Ga3Fe5Ge2 in P4/mmm / r²SCAN / net magnetic moment: 0.0 μB/atom
PdRhLa3 in P21/c / r²SCAN / net magnetic moment: 0.0 μB/atom
sodium neodymium double tungstate (NaNdW2O8) in I-4 / r²SCAN (remark: 4f moments left out) / net magnetic moment: 0.0 μB/atom
Sc5GeS5 in C2/m / r²SCAN / net magnetic moment: 0.0 μB/atom
Ni8Co3 in C2/m / PBEsol / net magnetic moment: 0.9 μB/atom
ScCuBaS3 in Cmcm / r2SCAN+rVV10 / net magnetic moment: 0.0 μB/atom
Zn2PI in I-42d / HSE06 / net magnetic moment: 0.0 μB/atom
Be2TeS in I-42d / HSE06 / net magnetic moment: 0.0 μB/atom
K2Cd3GeP4 in Cm / HSE06 / net magnetic moment: 0.0 μB/atom
γ-trizinc diphosphate / r²SCAN / net magnetic moment: 0.0 μB/atom
B-Nb2O5 in C2/c / r2SCANh / net magnetic moment: 0.0 μB/atom
Sr4Al2O8 in P1 / r²SCAN / net magnetic moment: 0.0 μB/atom
CdMg3S4 in R-3m / HSEsol / net magnetic moment: 0.0 μB/atom
GdUTe4 in Imm2 / r²SCAN / net magnetic moment: 0.0 μB/atom
double perovskite MnMgLa2O6 / r2SCAN+U / net magnetic moment: 0.0 μB/atom
ZrWO4 in I41/amd / r²SCAN / net magnetic moment: 0.0 μB/atom